Crystal, Symmetry, Case, Functional, Remark, Result
MnFeCo20Ni2, Amm2, -, GGA-PBEsol, doubtful, "density of states within about 0.4 eV of the Fermi energy 1.065 states/eV per atom; spin polarisation in the vicinity of the Fermi level -32.25 %; maximum local spin moment 2.279 Bohr magnetons; E_mix (ref. FeCo10Ni and MnCo10Ni, both Pmm2) -3.198 meV per atom"
TiMn4Sn, F-43m, "neutral tin on the titanium site (Sn_Ti), 24-site supercell", GGA-PBEsol, -, density of states within about 0.4 eV of the Fermi energy 1.250 states/eV per atom; spin polarisation in the vicinity of the Fermi level 30.18 %; net magnetic moment of the simulation cell (spin only) 12.46 Bohr magnetons; maximum local spin moment 0.858 Bohr magnetons
TiV3C2Ge2, P3m1, -, HSE, -, density of states within about 0.4 eV of the Fermi energy 0.382 states/eV per atom
BaYCu2Ge2, P-3m1, "neutral O interstitial, 24-atom cell", HSE, -, density of states within about 0.4 eV of the Fermi energy 0.262 states/eV per atom
Sc2SbSe, Pnma, -, HISS, -, density of states within about 0.4 eV of the Fermi energy 0.358 states/eV per atom
MnNiAl2, P4/mmm, -, HISS, -, density of states within about 0.4 eV of the Fermi energy 0.260 states/eV per atom; spin polarisation in the vicinity of the Fermi level -6.68 %; maximum local spin moment 3.568 Bohr magnetons
Sn3Ge13, Cm, "neutral Sn vacancy (site 3 of 3), 48-atom cell", BEEF-vdW, doubtful: a label or description may not fit the structure that was computed, density of states within about 0.4 eV of the Fermi energy 0.157 states/eV per atom
MgCo6Zn6, C2/m, -, GGA-PBEsol, -, density of states within about 0.4 eV of the Fermi energy 0.809 states/eV per atom; spin polarisation in the vicinity of the Fermi level -54.05 %; maximum local spin moment 1.381 Bohr magnetons
MgPd2Sb, Fm-3m, "tin incorporated on the antimony sublattice (Sn_Sb), on 1 of 8 sublattice sites", GGA-PBEsol, -, density of states within about 0.4 eV of the Fermi energy 0.326 states/eV per atom
Ti5Ge3, P63/mcm, "iridium incorporated on the germanium sublattice (Ir_Ge), on 1 of 12 sublattice sites", HSE, -, density of states within about 0.4 eV of the Fermi energy 0.475 states/eV per atom
Cr2RhN, P-6m2, -, HSE, -, density of states within about 0.4 eV of the Fermi energy 0.593 states/eV per atom
Nb3SiC, Cmcm, "boron incorporated on the carbon sublattice (B_C), on 1 of 6 sublattice sites", r²SCAN, -, density of states within about 0.4 eV of the Fermi energy 0.405 states/eV per atom